Simulation summary

Compound	Space group	Method	Remark	Net moment [μB/atom]	expt.
tetragonal PrMn2Ge2	I4/mmm, #139	DFT-PBEsol	doubtful	1.1	saturation moment per atom = 0.78 μB (ThCr2Si2 type, powder, 4.2 K, at 20 kOe, Faraday method)